DFT results

compound, case, theory, remark, initial-state O 1s core-level binding energy shift relative to the O average in the defect-free film [eV], "initial-state contribution to the O 1s binding energy shift, referenced to the same atom with no defect present [eV]"
a-InGaZnO4, "O atom (bonded to 1 In, 1 Ga and 1 Zn; 3.20 Å from the defect) at interstitial H (charge -1; as H on metal; nearest metals Zn at 1.7 Å, In at 1.9 Å, Zn at 2.6 Å, Zn at 3.4 Å and Ga at 3.4 Å)", DFT (r2SCAN), "not checked against measurements; a learned potential made the glass; usually not the lowest form at this charge; without the cell's charged background, about 0.2 eV higher per unit of positive charge; with the core hole its sign may differ", -0.01, 0.17